1. Sr2TiNbO6 in I4/m: r2SCAN enthalpy of formation -3.30 eV/atom
2. HfVCSi in Pmn21: HSE12s DOS near E$_{F}$ (about ±0.2 eV) 0.452 states/eV per atom
3. Co$_{4}$Pt in Immm: vdW-DF-cx DOS near E$_{F}$ (about ±0.2 eV) 1.136 states/eV per atom, spin polarization near E$_{F}$ -69.11 %, largest local magnetic moment (spin contribution) 1.711 μ_B
4. CaHfSb$_{2}$ in R3m, cell parameters taken from CaTiSb$_{2}$: MACE-MPA-0 (machine-learned potential) lowest ω$_{opt}$(Γ) (< 0 if imaginary) 111.7 cm^-1